## MnMo(100) slab in Cmmm, 10.9 Å thin film
PET-OMat-S (machine-learned potential) results
surface energy: 2.74 J m-2

## 1T-TaS2 in P-3m1, sheet, 2 layers
PBE+D3(BJ) results
cleaving energy: 0.61 J m-2

## AsCV2 MAX phase(11-20) slab, 7.7 Å thin film
r²SCAN results
theoretical electronic band gap: 0.00 eV
measured: bulk AsCV2 (MAX phase, P63/mmc): band gap = 0 eV (a metal, no gap)

## MoSeTe3W in P-3m1, S incorporated on the Te sublattice (STe) (site 2 of 3), 1 in every 18 substituted
rev-vdW-DF2 results
lattice constant a: 3.461 Å
c-axis lattice parameter: 27.63 Å
average nearest-neighbor distance at the 3-coordinate dopant site: 2.415 Å
per-atom volume change ΔV/V0: -1.027 %